* GaInS2Te (Imm2): r2SCAN (remark: doubtful) hole effective mass (harmonic mean over directions) 0.667 mₑ
* YGa2Al3N6 (P3m1): PBEsol hole effective mass (harmonic mean over directions) 0.978 mₑ
* ordered Hf0.5Ti0.5Br2.5Cl1.5 (P1), -1.5% biaxial strain parallel to (001): PBE+D3(BJ) (remark: doubtful) hole effective mass (harmonic mean over directions) 1.474 mₑ
* In2Ga3Al3N8 (Pm), +0.5% biaxial strain in the (100) plane: PBEsol hole effective mass (harmonic mean over directions) 0.530 mₑ, elastic strain energy 0.510 meV per atom, average in-plane normal stress (+ tensile, − compressive) 1.490 GPa
* PtHfS2Se2, sheet, +1.6% in-plane biaxial strain: LDA hole effective mass (harmonic mean over directions) 0.315 mₑ
* yttrium scandium indium nitride YScInN3 (I4mm), +1% biaxial strain parallel to (100): rev-vdW-DF2 hole effective mass (harmonic mean over directions) 0.382 mₑ
* ordered PbS0.5Se0.5 (C2/m): PBE (remark: doubtful: the gap is so narrow that the bands may be inverted) hole effective mass (harmonic mean over directions) 0.103 mₑ
* Rb4ZrSe4 (P-43m), +2% biaxial strain in the (110) plane: PBE (remark: doubtful) hole effective mass (harmonic mean over directions) 3.817 mₑ
* indium(II) sulfide, sheet, uniaxial strain εxx = +2.4%, x ∥ shortest lattice vector: r2SCAN (remark: doubtful) hole effective mass (harmonic mean over directions) 3.203 mₑ
* ordered Cd0.5Mg0.5S0.5Se0.5 (P3m1), uniaxial strain ε = +0.5% along [1-100]: PBE hole effective mass (harmonic mean over directions) 0.422 mₑ, elastic strain energy 0.069 meV per atom, uniaxial stress σ (positive in tension) 0.236 GPa
* ordered Sr0.5Ca0.5O (R-3m): PBE hole effective mass (harmonic mean over directions) 0.868 mₑ, Hill shear modulus 64.71 GPa, isotropic Young's modulus in the Voigt–Reuss–Hill (VRH) scheme 158.4 GPa, C11 179.0 GPa, C12 53.60 GPa
* InSe, sheet, -1.2% uniaxial strain in its plane, at right angles to a shortest lattice vector: PBEsol (remark: doubtful) hole effective mass (harmonic mean over directions) 3.715 mₑ
* Ga2SeS, sheet: revTPSS (remark: doubtful) hole effective mass (harmonic mean over directions) 3.972 mₑ
* barium titanium lead oxide Ba2TiPbO6 (Amm2), +1.5% biaxial strain parallel to (001): LDA+U (remark: doubtful) hole effective mass (harmonic mean over directions) 0.573 mₑ
* Sn2S3Se (Pmc21), +2.4% uniaxial strain along [010]: PBE+D3(BJ) (remark: doubtful) hole effective mass (harmonic mean over directions) 0.683 mₑ
* TiSi3O8 (P3m1): LDA hole effective mass (harmonic mean over directions) 1.438 mₑ